First-principles data

According to r²SCAN, orthorhombic CuSrO2 has a largest spin moment within a sphere of 0.50 μB.
At the r2SCAN+rVV10 level, Tl2TbBiSe4 (P2/m) shows a distance to the next valence band of 1.05 eV.
At the r2SCAN+rVV10 level, monoclinic ordered Ba0.5Sr0.5LaSe2 (#10) shows an absorption of a small sphere in water (400 to 700 nm) of 9.3 μm²/μm³ and an absorption of a small sphere in water (700 to 1350 nm) of 29 μm²/μm³.
At the r²SCAN level, orthorhombic La4N3F (#65) shows a unscreened plasma energy of free electrons of 4.27 eV, a least unscreened plasma energy over polarisations of 3.94 eV, a lowest plasmon of 1.87 eV, a width of clear window above plasmon of 0.07 eV, a sunlight absorbed by an opaque piece of 51 % and a daylight through a 10 nm film of 81 %.
At the r2SCAN+U level, MnWF6 (R-3) shows a site moments (Mn) of 4.27 μB and a site moments (W) of -0.95 μB.
According to r2SCAN+rVV10, monoclinic C18H14ClNO3 (#4) has a volume of 10 Å³/atom.
At the r2SCAN shifted to the HSE06 gap level, monoclinic Pt3NbMg2Sb3 (#9) shows a refractive index at 589 nm (at 9° from a) of 4.32, a refractive index at 589 nm (nearly perpendicular to the ab plane) of 4.58 and a refractive index at 589 nm (along b) of 4.67.
According to r2SCAN+U+rVV10, monoclinic Tl2CuSe2O6 (#12) has an energy above hull of 39 meV/atom, a density of 6.41 g/cm³ and a formation energy with spin-orbit coupling of -0.852 eV/atom.
At the r²SCAN level, tetragonal Ga3PdNi4La2 (#115) shows a resistivity times mean free path along worst axis of 21.6 ×10⁻¹⁶ Ω m² and a spin polarisation of current of 23 %.
At the r2SCAN+rVV10 level, Cs2GdErTe4 (P-3m1) (remark: 4f levels left out) shows an energy above hull of 0.0 meV/atom, a density of 5.90 g/cm³ and a net moment without the 4f moments of Er of 0.00 μB per formula unit.
According to r²SCAN, orthorhombic Ga5Pt3Zr2 (#36) has a volume of 17 Å³/atom.
At the r2SCAN+rVV10 level, Sc4SnTe4 (C2/m) shows an elastic constant (C11) of 78.6 GPa, an elastic constant (C12) of 34.1 GPa, an elastic constant (C13) of 25.8 GPa, an elastic constant (C22) of 87.8 GPa, an elastic constant (C23) of 21.3 GPa and an elastic constant (C33) of 103 GPa.